DFT results

With r2SCAN+rVV10, we obtain for BiSrRaAt [R3m] a formation enthalpy of -1.37 eV per atom.

Calculations on CuLa<sub>2</sub>TlS<sub>4</sub> [Cmcm] with r2SCAN+rVV10 yield an average volume per atom of 25.6 A^3/atom.

Calculations on PbTlKSe<sub>2</sub> [C2/m] with r2SCAN+rVV10 yield an average volume per atom of 33.2 A^3/atom.

Calculations on Sr3NiC4 [C2/m] with DFT (r2SCAN) yield an avg. Bader charge (Sr) of 1.40 e, an avg. Bader charge (Ni) of -0.31 e and an avg. Bader charge (C) of -0.97 e.